- ordered Zr0.5Ti0.5As (space group R3m), (11-20) facet, t_film = 7.3 Å: PBEsol+DMFT largest lasting moment of a d shell in the paramagnet 0.363 μB, largest instantaneous moment of a d shell 1.627 μB, mass enhancement of the quasiparticles 1.217
- Sc2V2O7 (space group C2/m), S-on-O substitution (S_O) (2-fold site), 7.14% S-doped: PBEsol+DMFT largest lasting moment of a d shell in the paramagnet 1.012 μB, largest instantaneous moment of a d shell 1.620 μB
- Mn2FeSi (space group I4/mmm): PBEsol+DMFT largest lasting moment of a d shell in the paramagnet 2.948 μB, largest instantaneous moment of a d shell 3.244 μB
- TiWCo4Ni2 (space group Pmm2): PBEsol+DMFT largest lasting moment of a d shell in the paramagnet 0.290 μB, largest instantaneous moment of a d shell 1.603 μB, mass enhancement of the quasiparticles 1.513
- Cd4MnS5 (space group I-4): PBEsol+DMFT largest lasting moment of a d shell in the paramagnet 4.801 μB, largest instantaneous moment of a d shell 4.822 μB
- V3Mo5N8 (space group P-3m1): PBEsol+DMFT largest lasting moment of a d shell in the paramagnet 0.305 μB, largest instantaneous moment of a d shell 1.730 μB
- TaNb4VN6 (space group R3): PBEsol+DMFT largest lasting moment of a d shell in the paramagnet 0.151 μB, largest instantaneous moment of a d shell 1.672 μB
- VZn7 (space group Fm-3m), Hg-on-Zn substitution (Hg_Zn) (next to 12 Zn), 1 in every 28 substituted: PBEsol+DMFT largest lasting moment of a d shell in the paramagnet 2.019 μB, largest instantaneous moment of a d shell 2.761 μB
- CrCoGe (space group P63/mmc), As-on-Ge substitution (As_Ge), 1 in every 12 substituted: PBEsol+DMFT largest lasting moment of a d shell in the paramagnet 2.264 μB, largest instantaneous moment of a d shell 2.851 μB
- La3Co2Ni4 (space group C2/m), Y-on-La substitution (Y_La) (site 2 of 2), 1 in every 9 substituted: PBEsol+DMFT largest lasting moment of a d shell in the paramagnet 0.435 μB, largest instantaneous moment of a d shell 1.501 μB
- La2Ni2AsP (space group P-6m2): PBEsol+DMFT largest lasting moment of a d shell in the paramagnet 0.052 μB, largest instantaneous moment of a d shell 0.999 μB, mass enhancement of the quasiparticles 1.139
- TiCu2Al (space group P63/mmc), neutral antisite Ti on the Al sublattice (Ti_Al), 32-atom host supercell: PBEsol+DMFT largest lasting moment of a d shell in the paramagnet 0.367 μB, largest instantaneous moment of a d shell 1.688 μB
- Sc2FePt (space group Fm-3m), neutral O interstitial (O_i), 32-atom host supercell: PBEsol+DMFT largest lasting moment of a d shell in the paramagnet 1.012 μB, largest instantaneous moment of a d shell 1.913 μB
- Sr3VN3 (space group Cmcm): PBEsol+DMFT largest lasting moment of a d shell in the paramagnet 0.059 μB, largest instantaneous moment of a d shell 1.529 μB
- La3RhAg2In3 (space group P31m), neutral Ag monovacancy (V_Ag), 27-atom host supercell: PBEsol+DMFT largest lasting moment of a d shell in the paramagnet 0.058 μB, largest instantaneous moment of a d shell 1.191 μB
- RbCuF3 (space group P4/mbm): PBEsol+DMFT largest lasting moment of a d shell in the paramagnet 0.959 μB, largest instantaneous moment of a d shell 0.982 μB